Simulation summary

Q: What does SevenNet-0 (machine-learned potential) give for VNb3C2N2 [P3m1] (remark: without LO-TO splitting)?
A: The highest Γ-point phonon frequency is 694 cm⁻¹.

Q: What does MACE-MPA-0 (machine-learned potential) give for WMoNiAl [F-43m] (remark: without LO-TO splitting)?
A: The highest Γ-point phonon frequency is 238 cm⁻¹.

Q: What does HSE06+D3 give for HgPtCl6 [C2/m] (under uniaxial strain of +3% in the [001] direction) (remark: without LO-TO splitting)?
A: The highest Γ-point phonon frequency is 345 cm⁻¹.

Q: What does r²SCAN give for Pt7Ni2 [P-31m] (remark: without LO-TO splitting)?
A: The highest Γ-point phonon frequency is 202 cm⁻¹.

Task: estimate the GGA-PBEsol result for CaF2-type PtAl2 ([001], [110] shear strain component = +2.25%) (remark: without LO-TO splitting).
Answer: highest Γ-point phonon frequency 298 cm⁻¹

Task: estimate the PET-OMAD-S (machine-learned potential) result for Ca3Cd2Cu2As4 [P-3m1] (on the lattice of Ca3Mg2Cu2As4) (remark: without LO-TO splitting).
Answer: highest Γ-point phonon frequency 235 cm⁻¹

Q: What does rev-vdW-DF2 give for PbNb2GaSb2 [P-4m2] (remark: without LO-TO splitting)?
A: The highest Γ-point phonon frequency is 205 cm⁻¹.

Task: estimate the optB88-vdW result for SrGaN [P4/nmm] (remark: without LO-TO splitting).
Answer: highest Γ-point phonon frequency 658 cm⁻¹